Q: What does HSE06 give for Ga_Hf near the a-HfO₂/a-In₃GaZn₂O₈ interface (a-HfO₂ side, 5.8 Å from interface 1, site with 6 O nearest neighbors) (remark: one site in one model; this method missed its lab check)?
A: The one third of the trace of the 17O hyperfine tensor A, atom with the most spin, charge state 0 is -32.4 MHz.